DFT results

Within PBE0, beryllium carbonate (Pma2) is found to have a net spin moment of 0.0 μB/atom.

Within r²SCAN+rVV10, GdScSb (P4/nmm) is found to have a net spin moment of 0.2 μB/atom.

Within r²SCAN+U+rVV10, TlMoCl6 (R-3) is found to have a net spin moment of 0.0 μB/atom.

Rb₂CdSiS₄ (I4̄2m) was studied in HSEsol, where its net spin moment equals 0.0 μB/atom.

Gd₄C₂OSe (R3̄m) was studied in r²SCAN (remark: the magnetic order is undecided), where its net spin moment equals 0.0 μB/atom.

potassium bisulfide (P4/nmm) was studied in r²SCAN, where its net spin moment equals 0.0 μB/atom.

Within r²SCAN, A15 Zr₃Hg is found to have a net spin moment of 0.0 μB/atom.

Within r²SCAN, Ca₂Ni₃Ga (R3̄m) is found to have a net spin moment of 0.0 μB/atom.

Within HSEsol, Li₂CdSiS₄ (Pna2₁) is found to have a net spin moment of 0.0 μB/atom.

Within r²SCAN+rVV10, AcAlF6 (R-3m) is found to have a net spin moment of 0.0 μB/atom.

Within HSEsol, chalcopyrite LISe (I4̄2d) is found to have a net spin moment of 0.0 μB/atom.

Within r²SCAN, Tm₂CuIn (Fm3̄m) (remark: 4f moments left out) is found to have a net spin moment of 0.0 μB/atom.